lutetium indium nitride Lu3InN4 in Cmmm; PBEsol (remark: doubtful); calculated band gap: 0.6 eV
Co6ZnGeC2 in P4/mmm, -0.8% (001) biaxial strain; LDA; density of states within about 0.2 eV of the Fermi level: 0.560 states/eV per atom; energy relative to the unstrained cell: 2.197 meV/atom; mean in-plane stress, positive in tension: -4.497 GPa
indium selenide InSe in I4/mcm, uniaxial strain ε = -2% along [001]; rev-vdW-DF2; energy relative to the unstrained cell: 2.225 meV/atom; uniaxial stress, positive in tension: -1.266 GPa
strontium titanium ruthenium oxide Sr2TiRuO6 in I4/m, +1% (001) biaxial strain; revPBE; density of states within about 0.2 eV of the Fermi level: 0.263 states/eV per atom; spin polarisation near the Fermi level: -72.50 %; largest spin moment on one atom: 1.248 μB
ordered Sn0.5Si0.5C in R3m; PET-OMAD-S (machine-learned potential); formation energy: 0.6 eV per atom
scandium aluminum oxide ScAlO3 in R3, -1.5% (0001) biaxial strain; LDA (remark: doubtful: the k-points may have missed a band edge, or a crossing of bands); electron effective mass: 2.52 electron masses
PdNiGeSi in Pmc21, uniaxial strain ε = -2.4% along [100]; PET-OMat-S (machine-learned potential); energy relative to the unstrained cell: 1.711 meV/atom; uniaxial stress, positive in tension: -1.429 GPa
ordered MgS0.25Se0.75 in P3m1; PET-MAD-S 1.6 (machine-learned potential); formation energy: -1.5 eV per atom